According to r²SCAN, TaPd (P4/nmm) has a length of lattice vector a of 3.288 Å, a cell length c of 6.065 Å, a volumetric mass density of 14.56 g/cm^3, an average nearest-neighbor distance of 2.695 Å, a shortest Pd–neighbor distance in the first coordination shell of 2.695 Å and a longest Pd bond length in the first coordination shell of 3.288 Å.
At the rSCAN level, AgCl3 (R-3m, No. 166) shows a computed minimum direct energy gap of 0.828 eV.
At the SevenNet-0+D3(BJ) (machine-learned potential) level, ordered Cs0.5Na0.5AgTe (P-3m1, No. 164) shows a volume of 30 Å3/atom.
According to MACE-MPA-0 (machine-learned potential), MoTi (Imma, No. 74) has a ΔH_f of -0.1 eV/atom.
At the MACE-MPA-0+D3(BJ) (machine-learned potential) level, tetragonal SrC2 (I4/mmm) (-3% biaxial strain in the (001) plane) shows an energy relative to the unstrained structure of 18.85 meV/atom and an average in-plane stress (σ_xx + σ_yy)/2 (tensile > 0) of -5.900 GPa.
According to HSE06, AlInCdSe3Te (P1, No. 1) (+3.6% uniaxial strain along [100], other dimensions held) has a computed minimum direct energy gap of 2.116 eV.
At the HSE06 level, WScMgCaO6 (Cm, No. 8) shows a volume of 12 Å3/atom.
At the PBEsol level, ordered Mg0.2Cd0.6Hg0.2Se0.2Te0.8 (Cm, No. 8) shows a ΔH_f of -0.4 eV/atom.